Task: estimate the r²SCAN result for In2GaAs2Sb (Cm, monoclinic).
Answer: lattice constant a 14.34 angstrom, cell length b 4.311 angstrom, c 6.117 angstrom, crystal density 5.534 g cm⁻³, mean nearest-neighbour (NN) spacing 2.566 angstrom and β (conventional cell) 115.0 degrees

Task: estimate the r²SCAN result for substitutional Si on the As site (Si_{As}) in In3P2As (Imm2, orthorhombic) (11.1% Si-doped).
Answer: lattice constant a 4.212 angstrom, cell length b 12.67 angstrom, c 5.981 angstrom, average bond length at the dopant site (4 nearest neighbors) 2.564 angstrom and change in cell volume per atom -0.113 %

Task: estimate the PBE result for substitutional Mo on the Mn site (Mo_{Mn}) (site 1 of 3) in Mn5O8 (C2/m, monoclinic) (1 out of 10).
Answer: lattice constant a 9.833 angstrom, cell length b 5.734 angstrom, c 5.307 angstrom, average bond length at the dopant site (5 nearest neighbors) 1.905 angstrom and change in cell volume per atom 9.667 %

Task: estimate the rev-vdW-DF2 result for Al substituting for Mo in WMoSTe3 (P3m1) (1 in 4).
Answer: lattice constant a 3.422 angstrom, c 14.11 angstrom, average bond length at the dopant site (6 nearest neighbors) 2.799 angstrom and change in cell volume per atom 2.060 %

Q: What does PBEsol give for Si substituting for Ga in GaAl3As4 (P1) (1 in 4)?
A: The lattice constant a is 4.005 angstrom, the cell length b is 6.935 angstrom, the c is 6.954 angstrom, the average bond length at the dopant site (4 nearest neighbors) is 2.401 angstrom and the change in cell volume per atom is -0.541 %.

Q: What does PBEsol give for RuNiGe4 (R-3m, rhombohedral)?
A: The lattice constant a is 4.054 angstrom, the c is 20.14 angstrom, the crystal density is 7.827 g cm⁻³, the mean nearest-neighbour (NN) spacing is 2.468 angstrom and the separation of the closest pair of atoms is 2.446 angstrom.

Q: What does r²SCAN give for YScInN3 (Imm2, orthorhombic)?
A: The lattice constant a is 3.327 angstrom, the cell length b is 4.728 angstrom, the c is 9.891 angstrom, the crystal density is 6.206 g cm⁻³, the mean nearest-neighbour (NN) spacing is 2.303 angstrom and the separation of the closest pair of atoms is 2.275 angstrom.

Task: estimate the rev-vdW-DF2 result for Cr2SiTe6 (P-3m1, trigonal).
Answer: lattice constant a 3.814 angstrom and c 18.52 angstrom

Q: What does PBEsol give for CdZnO2 (P4/mmm, tetragonal)?
A: The lattice constant a is 3.200 angstrom, the c is 4.511 angstrom, the crystal density is 7.539 g cm⁻³, the mean nearest-neighbour (NN) spacing is 2.256 angstrom and the separation of the closest pair of atoms is 2.256 angstrom.

Q: What does PBE give for TaNbAsP (Imm2, orthorhombic)?
A: The lattice constant a is 3.375 angstrom, the cell length b is 3.433 angstrom and the c is 11.58 angstrom.

Q: What does PBEsol give for substitutional C on the As site (C_{As}) (site 8 of 8) in Sc3B5As8 (Pm, monoclinic) (1 out of 16)?
A: The lattice constant a is 5.639 angstrom, the cell length b is 3.327 angstrom, the c is 13.92 angstrom, the average bond length at the dopant site (2 nearest neighbors) is 1.573 angstrom and the change in cell volume per atom is -1.586 %.

Q: What does PBEsol give for substitutional S on the N site (S_{N}) in a sheet of titanium nitride iodide (1 out of 8)?
A: The lattice constant a is 3.515 angstrom, the cell length b is 4.076 angstrom, the thickness between the outermost atoms is 5.717 angstrom, the average bond length at the dopant site (4 nearest neighbors) is 2.370 angstrom and the relative change in area per atom is 4.239 %.

Q: What does r²SCAN give for substitutional Bi on the Ge site (Bi_{Ge}) (site 1 of 3) in Ge3SiO8 (P2, monoclinic) (1 out of 6)?
A: The lattice constant a is 4.394 angstrom, the cell length b is 5.346 angstrom, the c is 4.835 angstrom, the average bond length at the dopant site (6 nearest neighbors) is 2.155 angstrom and the change in cell volume per atom is 7.732 %.

Measurements on SiP (Cmc21) find a density of 2.4 g/cm³ (powder).
Task: estimate the rVV10 result for SiP (C2/m).
Answer: lattice constant a 15.73 angstrom, cell length b 3.568 angstrom, c 9.317 angstrom, crystal density 2.342 g cm⁻³, mean nearest-neighbour (NN) spacing 2.294 angstrom and β (conventional cell) 106.1 degrees

Task: estimate the PBE+D3(BJ) result for BiSbBr6 (R3, rhombohedral).
Answer: lattice constant a 7.070 angstrom and c 19.10 angstrom

Task: estimate the PBE result for substitutional P on the S site (P_{S}) in Zn2STe (R3m, rhombohedral) (1 out of 7).
Answer: lattice constant a 4.073 angstrom, c 20.43 angstrom, average bond length at the dopant site (4 nearest neighbors) 2.336 angstrom and change in cell volume per atom -0.476 %

Task: estimate the PBEsol result for MgZn3S4 (P3m1, trigonal) (at a (0001) biaxial strain of +1%).
Answer: lattice constant a 3.870 angstrom and c 12.52 angstrom

Measurements on Mg (P63/mmc) find a = 3.209, c = 5.213 Å (hcp, 293 K) and a density of 1.74 g/cm³ (cast).
Task: estimate the PBEsol result for hcp magnesium metal (P63/mmc, hexagonal).
Answer: lattice constant a 3.180 angstrom, c 5.138 angstrom, crystal density 1.794 g cm⁻³, mean nearest-neighbour (NN) spacing 3.158 angstrom and separation of the closest pair of atoms 3.158 angstrom

Q: What does PBE+D3(BJ) give for substitutional Al on the Ga site (Al_{Ga}) (site 1 of 4) in Ga4Se3S (P3m1, trigonal) (1 out of 16)?
A: The lattice constant a is 3.734 angstrom, the c is 15.94 angstrom, the average bond length at the dopant site (4 nearest neighbors) is 2.372 angstrom and the change in cell volume per atom is -0.114 %.

Q: What does PBEsol give for Sc4In3N7 (C2/m, monoclinic)?
A: The lattice constant a is 5.581 angstrom, the cell length b is 3.222 angstrom and the c is 18.43 angstrom.

Q: What does PBEsol give for SnSiGe2 (I-42d, tetragonal) (at a (001) biaxial strain of -3%)?
A: The lattice constant a is 5.656 angstrom and the c is 11.87 angstrom.

Q: What does PBE+D3(BJ) give for substitutional Hg on the In site (Hg_{In}) in InGaSSe (R3m, rhombohedral) (1 out of 7)?
A: The lattice constant a is 3.791 angstrom, the c is 23.98 angstrom, the average bond length at the dopant site (4 nearest neighbors) is 2.668 angstrom and the change in cell volume per atom is -1.323 %.

When Mo (Im-3m) is measured, a = 3.141 Å (polycrystal, arc melted) and the density is 10.2 g/cm³ (bc cubic, 293 K).
Task: estimate the PBE result for bcc molybdenum.
Answer: lattice constant a 3.161 angstrom, crystal density 10.09 g cm⁻³, mean nearest-neighbour (NN) spacing 2.738 angstrom and separation of the closest pair of atoms 2.738 angstrom

Task: estimate the PBE result for In2PAs (P-4m2).
Answer: lattice constant a 4.299 angstrom and c 6.074 angstrom

Task: estimate the r²SCAN result for Pt substituting for Ru in RuIr (R-3m) (1 in 16).
Answer: lattice constant a 2.703 angstrom, c 13.25 angstrom, average bond length at the dopant site (12 nearest neighbors) 2.728 angstrom and change in cell volume per atom 0.358 %

Q: What does PBE give for Sr2HfRuO6 (P4/mmm, tetragonal)?
A: The lattice constant a is 5.722 angstrom, the c is 4.057 angstrom, the crystal density is 6.886 g cm⁻³, the mean nearest-neighbour (NN) spacing is 2.176 angstrom and the mean Sr–neighbor distance (12 nearest neighbors) is 2.864 angstrom.

Q: What does PBE give for substitutional Pb on the Ga site (Pb_{Ga}) in zinc-blende gallium(III) phosphide (F-43m, cubic) (1 out of 16)?
A: The lattice constant a is 5.561 angstrom, the average bond length at the dopant site (4 nearest neighbors) is 2.677 angstrom and the change in cell volume per atom is 3.067 %.

Task: estimate the r²SCAN result for GaAlAs2 (Cm).
Answer: lattice constant a 14.88 angstrom, cell length b 4.003 angstrom, c 6.923 angstrom, crystal density 4.484 g cm⁻³, mean nearest-neighbour (NN) spacing 2.453 angstrom and β (conventional cell) 117.7 degrees

Task: estimate the PBE result for substitutional Al on the Ge site (Al_{Ge}) (site 1 of 3) in SnGe3C4 (Pm, monoclinic) (1 out of 12).
Answer: lattice constant a 5.769 angstrom, cell length b 3.332 angstrom, c 6.034 angstrom, average bond length at the dopant site (3 nearest neighbors) 2.025 angstrom and change in cell volume per atom 0.124 %

Q: What does rev-vdW-DF2 give for C substituting for N (site 2 of 2) in BN (P-6m2) (1 in 18)?
A: The lattice constant a is 2.522 angstrom, the c is 6.455 angstrom, the average bond length at the dopant site (3 nearest neighbors) is 1.506 angstrom and the change in cell volume per atom is 0.486 %.

Task: estimate the PBE result for Ta substituting for W (site 3 of 3) in W3MoO12 (P4) (1 in 6).
Answer: lattice constant a 5.377 angstrom, c 8.026 angstrom, average bond length at the dopant site (5 nearest neighbors) 1.941 angstrom and change in cell volume per atom 2.285 %

Task: estimate the PBE result for SnHfGe2 (R3m, rhombohedral).
Answer: lattice constant a 4.346 angstrom and c 21.64 angstrom